Computed values

| Crystal | Space group | System | Method | Remark | Result |
|---|---|---|---|---|---|
| interstitial H in amorphous In-Ga-Mg oxide (In:Ga:Mg = 1:1:1) | - | charge +1, as a hydroxyl whose O is bonded to Mg at 2.00 Å, In at 2.21 Å, Mg at 2.27 Å, with the next O 1.68 Å from H | r²SCAN | a learned potential made the glass; this method's wavenumbers just missed their lab check | ω(O-H), harmonic stretch 3071 1/cm; O–H bond length 0.997 Å; QB(H) 0.60 e |
| gaseous P(NH2)(OtBu)2 | - | name: aminobis(tert-butoxy)phosphine | ωB97M-V//ωB97X-D3(BJ) | not checked against measurements | vertical ionization energy 8.36 eV; IP_ad 7.35 eV |
| amorphous 1:3:2 indium-gallium-zinc oxide | - | O atom (bonded to 2 In and 2 Zn; 2.96 Å from the defect) at an O vacancy (charge 0; the missing O was bonded to 1 In and 2 Ga; nearest metals Ga at 1.6 Å, Ga at 1.8 Å, In at 2.5 Å, Ga at 3.0 Å and Zn at 3.2 Å) | LAK on r2SCAN geometries | such values missed their lab check; a learned potential made the glass | ¹⁷O quadrupolar coupling constant C_Q -2.24 MHz |
| Mo(110) bearing 0.5 ML O at threefold hollow sites in a (2×1) arrangement | - | band of the up-and-down vibration of H bonded to three Mo (mixed with the in-plane vibration of H bonded to three Mo; one mode per cell) at the reacting site after the step NH3 → NH2* + H* (NH3 dissociates at a bond to H), slab model with a cell area of 1.1 nm² | r2SCAN+rVV10 | such values missed their lab check in r2SCAN+rVV10; the product may have lower forms | harmonic frequency ω 1348 1/cm; harmonic frequency of the deuterated isotopologue (D replacing H) 954 1/cm |
| Aurivillius-phase SrBi2Ta2O9 | Cmc21 | interstitial Pd | r2SCAN with HSE06 band edges | a lower state may be missing; a charge may not be stable | zero-phonon line (ZPL) for hole capture at q = +1 2.44 eV; relaxation energy E_rel (hole capture, initial charge +1) 1.17 eV; mean phonon energy of the q → q + 1 hole-capture transition with q = +1 44 meV; lower bound to the Huang-Rhys S factor for hole capture at a centre in charge state +1 26.3; classical barrier ΔEb for non-radiative hole capture in the +1 charge state 0.35 eV; FWHM at room temperature of the luminescence from hole capture by a centre of charge +1 0.64 eV |
| 4H-CSi | - | aluminum dopant on a silicon site next to a vanadium dopant on a silicon site, most stable configuration of each charge state | HSE | not checked against measurements | CTL (0/-1) referenced to the valence band edge, cell volume changed hydrostatically by -1.5% 1.599 eV; CTL (0/-1) referenced to the valence band edge, cell volume changed hydrostatically by +1.5% 1.503 eV; Fermi level above EV at which the stable charge state changes between 0 and -1, with -2% biaxial strain in the (001) plane 1.589 eV; Fermi level above EV at which the stable charge state changes between 0 and -1, with +2% biaxial strain in the (001) plane 1.346 eV; defect level E(0/-1) − Ev in the most stable orientation, uniaxially stressed along [100] to -1% strain 1.499 eV; defect level E(0/-1) − Ev in the most stable orientation, uniaxially stressed along [100] to +1% strain 1.492 eV |
| amorphous InGaO_x (In/Ga = 1/2) | - | Ga atom (bonded to 4 O at 1.83 to 1.94 Å), defect-free quenched configuration #5 | r2SCAN with semicore states | such values missed their lab check; a learned potential made the glass | ⁷¹Ga quadrupolar coupling constant C_Q -23.0 MHz |
| Mo atom adsorbed on Si-terminated MoSi2(101) (C11b phase) | - | without reconstruction, thermodynamically most stable termination | r²SCAN | not checked against measurements; this ideal face wouldn't be stable in equilibrium; may not be converged with the cell's size | 300 °C effective formation energy referred to the bulk crystal at stoichiometry 2.12 eV |